Computed values

At the LDA level, ZrP2 (Pnma) shows a theoretical band-gap energy of 0.00 eV.
According to MACE-MPA-0 (machine-learned potential), a sheet of MoReS4 has a lowest Γ-point phonon frequency excluding acoustic modes (imaginary reported as negative) of 122.9 cm⁻¹.
According to MS2, ordered In1.5Ga0.5S3 (#146) has a CBM effective mass of 0.08 m0.
According to PBEsol, CdIn2Se4 (#39) has an average volume per atom of 28.2 Å^3/atom.